reaction MoCp(CO)2(NO)* → MoCp(CO)(NO)* + CO* on Mo(110) precovered with 4.6 NH per nm², periodic surface cell of 1.75 square nanometres
functional: harmonic transition-state theory on r2SCAN+rVV10//rev-vdW-DF2
remark: the same calculation in rev-vdW-DF2 missed its lab check on clean surfaces' barriers; may be too fast, as any rise to the separated fragments isn't counted
log10 of the reaction probability per collision from the gas (300 °C, if the layer doesn't block it): 0.0

reaction Rh(CH2CHCHCH2)(Cp)* → Rh(Cp)* + CH2CHCHCH2* on Rh(111) precovered with 5.7 NH per nm², periodic surface cell of 1.57 square nanometres
functional: harmonic transition-state theory on RPBE//rev-vdW-DF2
remark: the barrier may be too high, as the path starts above the reactants' lowest state; the saddle has no imaginary mode on a rigid slab; DFT didn't follow the whole path; may be too fast, as any rise to the separated fragments isn't counted
log10 of the reaction probability per collision from the gas (300 °C, if the layer doesn't block it): -26.9

the reaction Ru(dmpd)2* → Ru(CH3C(CH)CHC(CH2)CH3)(dmpd)* + H* on Ru(0001) precovered with 7.5 NH per nm², 1.59 nm² cell, dmpd: 2,4-dimethylpentadienyl
functional: harmonic transition-state theory on RPBE//rev-vdW-DF2
remark: the layer has a lower arrangement that the search missed; may be too fast, as any rise to the separated fragments isn't counted
log10 of the reaction probability per collision from the gas (300 °C, if the layer doesn't block it): -32.1

reaction IrCp(CO)2* → Ir(CO)2* + (Cp)* on Ir(111) precovered with 3.7 NH per nm², periodic surface cell of 1.61 square nanometres
functional: harmonic transition-state theory on RPBE//rev-vdW-DF2
remark: the layer has a lower arrangement that the search missed; the search may have missed a lower arrangement of the layer; may be too fast, as any rise to the separated fragments isn't counted
log10 of the reaction probability per collision from the gas (300 °C, if the layer doesn't block it): -3.9

N(CH$_3$)$_2$ ligand loss, Al(N(CH$_3$)$_2$)3* → Al(N(CH$_3$)$_2$)2* + N(CH$_3$)$_2$*, on the Al-terminated RuAl(100) surface carrying 16.1 preadsorbed O atoms per nm², periodic surface cell of 1.61 square nanometres
functional: harmonic transition-state theory on rev-vdW-DF2
remark: this method missed its lab check on clean surfaces' barriers; the surface itself rearranges; counts from the reactant's rearranged layer; the top may be too high, as its layer is in a higher form than the reactant's; may include a further rebuilding of the surface; any barrier to entering the layer is left out; only an estimate, as no saddle converged; may be too fast, as any rise to the separated fragments isn't counted
log10 of the reaction probability per collision from the gas (300 °C, if the layer doesn't block it): 0.0

Si$_2$H$_6$* → SiH$_3$SiH$_2$* + H* on Si-terminated IrSi(011) (b < a < c) with 5.1 F nm⁻² preadsorbed, periodic surface cell of 1.57 square nanometres
functional: harmonic transition-state theory on r2SCAN+rVV10//rev-vdW-DF2
remark: the same calculation in rev-vdW-DF2 missed its lab check on clean surfaces' barriers; any barrier to entering the layer is left out
log10 of the reaction probability per collision from the gas (300 °C, if the layer doesn't block it): 0.0

reaction AlCpI2* → AlI2* + (Cp)* on Al-terminated NiAl(100)
functional: harmonic transition-state theory on optB88-vdW//rev-vdW-DF2
remark: the same calculation in rev-vdW-DF2 missed its lab check on barriers
log10 of the reaction probability per collision from the gas (300 °C): 0.0

Si$_2$H$_6$* → 2 SiH$_3$* over I-covered, Si-terminated NbSi$_2$(10$\bar{1}$2) at an I density of 5.2 nm⁻², periodic surface cell of 1.53 square nanometres
functional: harmonic transition-state theory on RPBE//rev-vdW-DF2
remark: the layer rearranges into a higher form than its reference, and a lower one may exist; any barrier to entering the layer is left out; no saddle, and the path may rise further
log10 of the reaction probability per collision from the gas (300 °C, if the layer doesn't block it): -25.8